A neutral Ru-on-Ni antisite in RuNi4Al5 in P4/m (30-atom cell, from the pure elements) was studied in HSE06 (remark: doubtful: it includes the strain energy of another functional's geometry), where its E_form equals -0.48 eV.

Within r2SCAN, Sr2TiPtO6 in I4/m (remark: doubtful) is found to have an average electron effective mass of 0.39 m_e.

Ge9Si7 in R3m was studied in PBEsol, where its calculated widest gap in the density of states around E_F equals 0.281 eV and its calculated energy gap between occupied and unoccupied states equals 0.281 eV.

Within r2SCAN, In4AlP3SbAs in Cm is found to have an average electron effective mass of 0.07 m_e.

Within MACE-MPA-0 (machine-learned potential), NiCu6 in C2/m is found to have a ΔE_f of 0.00 eV/atom.

TaMnB4 in P6/mmm was studied in r2SCAN, where its lattice constant a equals 3.038 Å and its c lattice constant equals 6.391 Å.

Within HSE06, the MgTaGe (100) surface in P4/nmm (slab thickness = 11.9 Å) is found to have an E_vac − E_F of 4.23 eV.

Within optPBE-vdW, a neutral As-on-Cu antisite in Hf2CuAs4 in P-4m2 (28-atom cell) is found to have a N(E) within ~0.4 eV of E_F of 0.344 states/eV per atom.